IrAuCd4Al2 [R3m] by DFT-r2SCAN → density of states within about 0.2 eV of the Fermi level 0.335 states/eV per atom
LiRhGa2 [Fm-3m] by DFT-PBEsol → density of states within about 0.2 eV of the Fermi level 0.376 states/eV per atom, mean Fermi velocity 8.403 10⁵ m/s, Drude plasma energy (mean over directions) 7.439 eV, resistivity times mean free path, ρλ (mean over directions) 8.004 10⁻¹⁶ Ω m²
PdCuIn [P3m1] by RPBE → density of states within about 0.2 eV of the Fermi level 0.368 states/eV per atom, mean Fermi velocity 8.210 10⁵ m/s
HfSnSe2Te2, freestanding sheet, -1.5% biaxial strain in its plane by DFT (LDA) → density of states within about 0.2 eV of the Fermi level 0.264 states/eV per atom
TaMoN2 [P-3m1] by DFT (LDA) → density of states within about 0.2 eV of the Fermi level 0.385 states/eV per atom
AuIn4 [Ccce] by TPSS → density of states within about 0.2 eV of the Fermi level 0.391 states/eV per atom
chromium(II) bromide [P-3m1], at 3 GPa by rVV10 → density of states within about 0.2 eV of the Fermi level 1.105 states/eV per atom, mean Fermi velocity 1.742 10⁵ m/s, spin polarisation near the Fermi level 100 %, largest spin moment on one atom 3.546 μB, enthalpy relative to the C2/m structure 15.33 meV/atom
AgTaP2 [R-3m] by DFT-PBE → density of states within about 0.2 eV of the Fermi level 0.358 states/eV per atom, mean Fermi velocity 3.811 10⁵ m/s
InGa4PSb4 [R3m], +3% biaxial strain in the (10-10) plane by DFT-PBEsol → density of states within about 0.2 eV of the Fermi level 0.086 states/eV per atom, energy relative to the unstrained cell 14.82 meV/atom, mean in-plane stress, positive in tension 2.752 GPa
platinum silicide [F-43m], at 12 GPa by DFT-PBE → density of states within about 0.2 eV of the Fermi level 0.391 states/eV per atom, mean Fermi velocity 9.747 10⁵ m/s
Ge3C [P3m1] by WC → density of states within about 0.2 eV of the Fermi level 0.200 states/eV per atom, mean Fermi velocity 4.529 10⁵ m/s
MoReS4, freestanding sheet, +0.8% biaxial strain in its plane by DFT-PBEsol → density of states within about 0.2 eV of the Fermi level 0.586 states/eV per atom
TiNb2MoN4 [P-3m1] by DFT-PBEsol → density of states within about 0.2 eV of the Fermi level 0.409 states/eV per atom
Nb2CN [P4/mmm] by optB88-vdW → density of states within about 0.2 eV of the Fermi level 0.462 states/eV per atom, mean Fermi velocity 7.468 10⁵ m/s
CoTiNiAl [Pmmm], on the lattice of CoPtNiAl by DFT-PBEsol → density of states within about 0.2 eV of the Fermi level 0.907 states/eV per atom, mean Fermi velocity 2.909 10⁵ m/s, largest spin moment on one atom 0.000 μB, Drude plasma energy (mean over directions) 4.679 eV, resistivity times mean free path, ρλ (mean over directions) 8.005 10⁻¹⁶ Ω m²
BaSrTi2Se6 [P4/mmm], at 4 GPa by DFT-PBE (remark: doubtful) → density of states within about 0.2 eV of the Fermi level 0.312 states/eV per atom
PdHgPb4 [I422], +1% uniaxial strain along [001] by AM05 → density of states within about 0.2 eV of the Fermi level 0.404 states/eV per atom, energy relative to the unstrained cell 0.321 meV/atom, uniaxial stress, positive in tension 0.450 GPa
bcc calcium by LDA (VWN) → density of states within about 0.2 eV of the Fermi level 1.483 states/eV per atom, mean Fermi velocity 2.703 10⁵ m/s
B20 NiSi [P213] by DFT-PBE → density of states within about 0.2 eV of the Fermi level 0.331 states/eV per atom
AgCuSn [I4mm] by DFT-PBEsol → density of states within about 0.2 eV of the Fermi level 0.283 states/eV per atom, mean Fermi velocity 10.51 10⁵ m/s
MoN [P-62m], on the lattice of TaN by DFT-PBE → density of states within about 0.2 eV of the Fermi level 1.004 states/eV per atom
niobium phosphide [Pnma] by DFT-PBE → density of states within about 0.2 eV of the Fermi level 0.386 states/eV per atom
Sr2BiTaO6 [P4/mmm] by DFT-PBE → density of states within about 0.2 eV of the Fermi level 0.094 states/eV per atom
FeNiB [Ima2], +1.2% biaxial strain in the (001) plane by DFT-PBEsol → density of states within about 0.2 eV of the Fermi level 0.776 states/eV per atom, spin polarisation near the Fermi level -33.97 %, largest spin moment on one atom 1.863 μB, energy relative to the unstrained cell 2.857 meV/atom, mean in-plane stress, positive in tension 4.527 GPa
NbTa3Si4 [Pmmm] by DFT (LDA) → density of states within about 0.2 eV of the Fermi level 0.446 states/eV per atom
Ge2BiGaS5 [P3m1] by r2SCAN+rVV10 → density of states within about 0.2 eV of the Fermi level 0.182 states/eV per atom
ordered NbS1.5Se0.5, freestanding sheet by DFT-r2SCAN → density of states within about 0.2 eV of the Fermi level 0.760 states/eV per atom
NbW2Ge3Si3 [I4mm], +2% biaxial strain in the (100) plane, other dimensions held by DFT-PBEsol → density of states within about 0.2 eV of the Fermi level 0.268 states/eV per atom, mean in-plane stress, positive in tension 8.381 GPa
Ba3PbO [Pm-3m], on the lattice of Sr3PbO by r2SCAN+rVV10 → density of states within about 0.2 eV of the Fermi level 0.127 states/eV per atom
HfV3 [P4/mmm] by TPSS → density of states within about 0.2 eV of the Fermi level 1.545 states/eV per atom, mean Fermi velocity 2.901 10⁵ m/s
ZrVSiGe [Pmm2], +1.2% biaxial strain in the (001) plane by vdW-DF-cx → density of states within about 0.2 eV of the Fermi level 0.856 states/eV per atom, energy relative to the unstrained cell 3.674 meV/atom, mean in-plane stress, positive in tension 2.937 GPa
WFeB8 [C2/m] by PBE+rVV10L → density of states within about 0.2 eV of the Fermi level 0.111 states/eV per atom